Simulation summary

gas-phase protolysis Ir(C2H4)2Cp + HI → Ir(C2H4)2I + CpH by ωB97X-D3(BJ) => r_Ir–I (new bond in product 1) 2.57 Å, Ir-I Mayer BO (bond formed, product 1) 0.88, Hirshfeld stockholder charge on the first product's iridium atom 0.21 e, interatomic distance R(H-C) of the newly created bond in the second product 1.11 Å, Mayer bond index for the H-C bond formed in the second product 0.92